Computed values

PbSiGe18 (Pm) was studied in PBEsol, where its E_mix (ref. SiGe9 and PbGe9, both R3m) equals 0.326 meV per atom.